Calculated properties

r²SCAN gives Ba3Fe2IrO9 (P63mc) a quadratic spin-wave dispersion coefficient of 459 meV Å² and an exchange constant A of 2.7 pJ/m.